Simulation summary

PET-OMat-S (machine-learned potential) run on SnCSi6 [Pm] finished: energy of mixing from SnSi3 and CSi3 in the P3m1 structure = 26.25 meV/atom